Calculated properties

orthorhombic Nb2CoSi2 (Immm) | DFT (PBEsol) (remark: doubtful: it relaxed to a cell whose proportions differ from the given one's by over 8%) | bulk modulus B_0 222 GPa
TiCu3Ni2 (R3m) | SevenNet-l3i5 (machine-learned potential) | bulk modulus B_0 193 GPa
orthorhombic La2Lu4IrTe2 (Amm2) | MACE-MPA-0 (machine-learned potential) | bulk modulus B_0 60 GPa
orthorhombic UPO4Cl (Cmcm) | SevenNet-l3i5 (machine-learned potential) | bulk modulus B_0 88 GPa
MgCaO2 (Pmmn) | DFT (PBEsol) | bulk modulus B_0 132 GPa
Sc2VAsO8 (I-4m2) | DFT (r2SCAN) | bulk modulus B_0 163 GPa
monoclinic Mn6CoNiP8 (Cm) | MACE-MPA-0 (machine-learned potential) | bulk modulus B_0 191 GPa
monoclinic ZnHgSe2 (Cm) | MACE-MPA-0 (machine-learned potential) | bulk modulus B_0 47 GPa
Y5Bi4Sb (Immm) | MACE-MPA-0 (machine-learned potential) | bulk modulus B_0 53 GPa
triclinic K2SeSO8 (P1) | DFT (PBEsol) | bulk modulus B_0 17 GPa
rhombohedral Ag2TeI6 (R-3) | rVV10 | bulk modulus B_0 22 GPa
trigonal Ge6SSeTe4 (P3m1) | rVV10 | bulk modulus B_0 35 GPa
monoclinic Sn3GeS6SeTe (Cm) | PET-OMat-S (machine-learned potential) | bulk modulus B_0 38 GPa
monoclinic Zn2SiF8 (C2/m) | PET-MAD-S 1.6+D3(BJ) (machine-learned potential) | bulk modulus B_0 82 GPa
monoclinic Fe5Ga (C2/m) | MACE-MPA-0 (machine-learned potential) | bulk modulus B_0 181 GPa
WC-type ZrTe | DFT (r2SCAN) | bulk modulus B_0 100 GPa
rhombohedral CaHfN2 (R-3m) | DFT (PBEsol) | bulk modulus B_0 183 GPa
orthorhombic ZnSiSbAs (I2_12_12_1) | DFT (r2SCAN) | bulk modulus B_0 65 GPa
tetragonal NiPdSi2 (P4mm) | DFT (r2SCAN) | bulk modulus B_0 171 GPa
Ta3Cr (P4/mmm) | MACE-MPA-0 (machine-learned potential) | bulk modulus B_0 230 GPa
tetragonal MgF2 | PBE0 | bulk modulus B_0 100 GPa; vs measured: bulk modulus 101.5 GPa (rutile, single crystal, 293 K, adiabatic, Hill average from single-crystal constants, ultrasonic pulse)
Mg2LaPd (Cmcm) | DFT (PBEsol) | bulk modulus B_0 58 GPa
monoclinic Ga3B5In4P8As4 (C2) | PET-OMat-S (machine-learned potential) | bulk modulus B_0 86 GPa
hexagonal BaAl4O7 (P6_3/m) | HISS | bulk modulus B_0 176 GPa